{"formula": "IrSn", "sg": "R3̄m, rhombohedral", "xc": "LDA (VWN)", "remark": "doubtful: it includes the strain energy of another functional's geometry", "energy difference ΔE with respect to the P63/mmc phase [meV/atom]": 310.6}
{"formula": "Mn3Sn", "sg": "Fm-3m", "xc": "AM05", "remark": "not the ground state; doubtful: it includes the strain energy of another functional's geometry", "energy difference ΔE with respect to the P63/mmc phase [meV/atom]": 78.55}
{"formula": "V2AlC", "sg": "R3m", "xc": "SCAN", "remark": "doubtful: it includes the strain energy of another functional's geometry", "energy difference ΔE with respect to the P63/mmc phase [meV/atom]": 15.24}
{"formula": "SrCl₂", "sg": "P3̄m1, trigonal", "xc": "PET-OMAD-S+D3(BJ) (machine-learned potential)", "energy difference ΔE with respect to the P63/mmc phase [meV/atom]": -23.26}